First-principles data

The (001) facet of Nb4SbSe8 (F-43m) (10.6 Å thick) was studied in HISS, where its work function equals 5.14 eV.
Within r²SCAN, the (110) surface of Ti4RuCoCu2 (P4mm) (4.3 Å film) (remark: doubtful) is found to have a work function of 4.31 eV.